First-principles data

Compound  Case  Theory  Remark  Change in the electron barrier on polarization switching (pointing away from the electrode minus toward it) [eV]
tetragonal P4mm PbTiO3(001) ferroelectric capacitor with Pt(001) electrodes under short-circuit boundary conditions  17 cation planes thick, ending in TiO2, fcc Pt strained to fit the film, abrupt single-domain model, with Zr in place of all the outermost cations at its top interface, at the top electrode  LDA on r2SCAN+rVV10 geometries  the same calculation in r2SCAN+rVV10 missed its lab check; a band edge is near the Fermi level in r2SCAN+rVV10, so carriers may spill into the film; includes any change in the interface's bonding  -1.13
short-circuited W(110)/Hf0.5Zr0.5O2(001)/W(110) capacitor with a polar Pca2_1 film  8 cation planes thick, ordered alloy, bcc W strained to fit the film, abrupt single-domain model, polarization counted from cubic fluorite, with 1/2 O removed and 1/2 N added for each outermost cation at its top interface, at the bottom electrode  TASK on r2SCAN+rVV10 geometries  the same calculation in r2SCAN+rVV10 missed its lab check; includes any change in the interface's bonding  -0.45
short-circuited Mo(110)/Hf0.5Zr0.5O2(001)/Mo(110) capacitor with a polar Pca2_1 film  8 cation planes thick, ordered alloy, bcc Mo strained to fit the film, abrupt single-domain model, polarization counted from cubic fluorite, with W in place of all the outermost cations and 1 O added for each outermost cation at its top interface, at the top electrode  spin-polarized r2SCAN+rVV10 on geometries relaxed without spin  the same calculation in r2SCAN+rVV10 missed its lab check; includes any change in the interface's bonding  0.82
Al(111)/w-Al0.67Sc0.33N(0001)/Al(111) capacitor in short circuit  8 cation planes thick, ordered alloy with zigzag chains of the rarer cation, fcc Al strained to fit the film, abrupt single-domain model, with 1/3 N added for each outermost cation at its top interface, at the bottom electrode  RPBE on r2SCAN+rVV10 geometries  the same calculation in r2SCAN+rVV10 missed its lab check; an electrode reconstructed; includes any change in the interface's bonding  -0.25